Simulation summary

Crystal  Space group  Method  Remark  CsMgCl3–TlMgCl3 mixing energy (P63/mmc endmembers as reference) [meV per atom]
Mg2TlCsCl6  P-6m2  rSCAN  doubtful: it includes the strain energy of another functional's geometry  4.705